Compound	Case	Theory	Remark	Result
amorphous phase of Al2O3	reaction Al-O + HCl → Al-Cl + H-O of one molecule with one Al-O bond, one bond chosen as representative, 1.77 Å long, coordination 5 O at the attacked Al and 3 Al at the leaving O, angles to the bond at that O 130° and 134°	r²SCAN on r²SCAN+rVV10 geometries	the same calculation in r2SCAN+rVV10 missed its lab check on reaction energies; a learned potential made the glass; other bonds change too; the search is unsure in glasses with a metal; the molecule falls apart with no barrier; the attacked bond doesn't fully break; counted from a lower form of the glass	energy of reaction from the separated gas molecule and glass, negative when energetically favored 2.44 eV
reaction of adsorbed H2O with adsorbed Br to give adsorbed HBr and adsorbed OH on Mo(110) pre-covered with 6.2 Br atoms per nm²	A = 1.12 nm²	RPBE//rev-vdW-DF2	not checked against measurements	reaction energy for separately adsorbed reactants and products 1.13 eV
CCCC(a) → 2 C2(a) over the Al/Rh-terminated RhAl(110) facet	-	optB88-vdW//rev-vdW-DF2	not checked against measurements	reaction energy for separately adsorbed reactants and products -0.53 eV
methylated a-SiO2 slab modeling SiOCH, bearing 2.8 Si-CH3 groups and 1.4 OH groups per nm²	reaction O-H* + Si2H6 → O-SiH3* + SiH4, supercell area of 1.45 nm²	r²SCAN+rVV10	not checked against measurements; one patch of a glass that a learned potential made; the slab may have a lower form	reaction energy from the separated reactants to the adsorbed products -1.22 eV; overall reaction energy, separated reactants to separated products -1.11 eV; energy cost of desorbing the volatile by-product 0.11 eV